[r²SCAN on HSE06 geometries] baddeleyite (ZrO2), Ir replacing Zr, charge +2, spin 3/2, about C1 symmetry: spin population summed over all Ir atoms = 1.53 electrons, spin population summed over all O atoms = 1.43 electrons, spin population summed over all Zr atoms = 0.03 electrons
[r²SCAN on HSE06 geometries] low quartz (SiO2), Ir replacing Si, charge -1, spin 1, about C2 symmetry: spin population summed over all Ir atoms = 1.38 electrons, spin population summed over all O atoms = 0.60 electrons, spin population summed over all Si atoms = 0.01 electrons